First-principles data

Within DFT (r2SCAN), Sc2PdO (C2/m, no. 12) is found to have a CIELAB lightness L* of 69, a CIELAB a* (+ red, − green) of 5, a b* value of 9 and a C* (CIELAB color) of 10.
copper sesquioxide (Cmmm, no. 65) was studied in DFT (r2SCAN), where its CIELAB lightness L* equals 72, its CIELAB a* (+ red, − green) equals -1, its b* value equals -1 and its C* (CIELAB color) equals 2.
Within r2SCAN+rVV10, SbTe (Imm2) is found to have a CIELAB lightness L* of 80, a CIELAB a* (+ red, − green) of 3, a b* value of -3 and a C* (CIELAB color) of 4.
SrHfRh (P4/nmm, no. 129) was studied in DFT (r2SCAN), where its CIELAB lightness L* equals 74, its CIELAB a* (+ red, − green) equals 7, its b* value equals 1 and its C* (CIELAB color) equals 7.
NiPt2Ag (R3m, no. 160) was studied in DFT (r2SCAN), where its CIELAB lightness L* equals 83, its CIELAB a* (+ red, − green) equals 2, its b* value equals 5 and its C* (CIELAB color) equals 6.
Within DFT (r2SCAN), Sr2AgAu4Zn3 (P-4m2, no. 115) is found to have a CIELAB lightness L* of 88, a CIELAB a* (+ red, − green) of -3, a b* value of 1 and a C* (CIELAB color) of 3.
Within DFT (r2SCAN), Ba3Rh2Ga4 (C2/m, no. 12) is found to have a CIELAB lightness L* of 76, a CIELAB a* (+ red, − green) of -1, a b* value of 0.00 and a C* (CIELAB color) of 1.
Ti2Pd9Ag (P4/mmm, no. 123) was studied in DFT (r2SCAN), where its CIELAB lightness L* equals 84, its CIELAB a* (+ red, − green) equals 2, its b* value equals 0.00 and its C* (CIELAB color) equals 2.
Pd8Au2Te (C2/m) was studied in DFT (r2SCAN), where its CIELAB lightness L* equals 83, its CIELAB a* (+ red, − green) equals 0.00, its b* value equals 4 and its C* (CIELAB color) equals 4.
Within DFT (r2SCAN), FeCo5 (P-62m, no. 189) is found to have a CIELAB lightness L* of 84, a CIELAB a* (+ red, − green) of -1, a b* value of -2 and a C* (CIELAB color) of 3.
TaPt5 (Cmmm, no. 65) was studied in DFT (r2SCAN), where its CIELAB lightness L* equals 81, its CIELAB a* (+ red, − green) equals 5, its b* value equals -2 and its C* (CIELAB color) equals 5.
MgPd6P (R-3, no. 148) was studied in DFT (r2SCAN), where its CIELAB lightness L* equals 77, its CIELAB a* (+ red, − green) equals 2, its b* value equals 6 and its C* (CIELAB color) equals 6.